Ba2Bi2S5 [C2/m], (110) surface plane, 9.7 Å film; r2SCAN+SOC; VBM depth below vacuum 3.94 eV